Within transition-state theory on r2SCAN+rVV10 (no better than guessing on published processes), the initial uptake of HfCl4 after the inhibitor benzaldehyde (100 Pa; a full layer wherever it stays) on pristine W(110) compared to a-SiO$_2$ with a surface OH density of 4.1 per nm² (precursor at 10 Pa) (remark: this method missed its lab check on sticking probabilities; first steps on ideal surfaces, not a film's selectivity; one patch of a glass that a learned potential made; the slab has a lower form; this approach missed its lab check on selectivity; uptake on W(110) is rough) is found to have a log10 of the uptake selectivity for W(110) over SiO$_2$ (ratio of rates) at 150 °C of 0.0.